First-principles data

Formula & Space group & System & Functional & Remark & Result \\
\hline
hexagonal Cu3Si & P63/mmc & (0001) surface plane, film 4.1 angstroms in thickness & SevenNet-0 (machine-learned potential) & - & E_surf 0.9 J/m² \\
rhombohedral W3Mo3RuIr & R3 & Vac_{W}⁰, 32-atom supercell & r²SCAN & - & avg. 1NN radial relaxation around the defect (+ outward, − inward) -0.055 Å; maximum atomic displacement in the host lattice 0.148 Å \\
orthorhombic FrRb4H5 & Immm & (1 0 0) surface plane, film 8.5 angstroms in thickness & rSCAN & - & ionization energy 3.3 eV \\
cubic HfZrRuRh & F-43m & (1 1 0) surface plane, film 6.9 angstroms in thickness & r2SCAN+rVV10+SOC & doubtful & mean density of states in a window of roughly ±0.2 eV centred on EF 0.557 states/eV per atom \\
monoclinic Hf2Zr5TiC4N4 & C2/m & - & PET-OMat-S (machine-learned potential) & - & GH 152.3 GPa; E_VRH 374.1 GPa; maximum phonon frequency at Γ (simulation cell) 656.1 cm^-1; alloy formation enthalpy from the R-3m parent compounds HfTi3C2N2 and HfZr3C2N2 20.39 meV/atom; Poisson's ratio (Voigt–Reuss–Hill average) 0.228; longitudinal sound velocity vl (polycrystalline) 7.254 km s⁻¹ \\
In3AlP2Sb2 & Fmm2 & neutral Sb vacancy, 32-atom cell & r2SCAN+rVV10 & - & net spin magnetic moment per cell 1 Bohr magnetons; maximum local spin moment 0.160 Bohr magnetons \\
rhombohedral InGeTe3 & R-3 & - & TM & - & calculated minimum direct band gap 0.893 eV \\
monoclinic ScMoO4F & C2/m & (1 1 0) surface plane, film 10.5 angstroms in thickness & r2SCAN+D3(BJ) & - & calculated band gap Eg 4.1 eV \\